{"formula": "alpha-quartz silicon dioxide", "sg": "P3221, trigonal", "case": "Hg substituting for Si (HgSi), net magnetization 0 μB (q = 0), 1 μB (q = -1), metastable geometry for q = 0", "xc": "DD-r2SCAN", "remark": "a lower electronic state was found; one vibration describes it poorly; such values missed their lab check", "Huang-Rhys parameter for charge state 0, from the relaxed geometry of charge state -1": 130, "effective vibrational quantum ħΩ at charge 0 along the generalized coordinate Q between charge states 0 and -1 [meV]": 16, "Huang-Rhys parameter for charge state -1, from the relaxed geometry of charge state 0": 120, "effective vibrational quantum ħΩ at charge -1 along the generalized coordinate Q between charge states 0 and -1 [meV]": 14, "emission FWHM at 0 K for electron capture in charge state 0 [eV]": 0.49, "emission FWHM at 0 K for hole capture in charge state -1 [eV]": 0.52}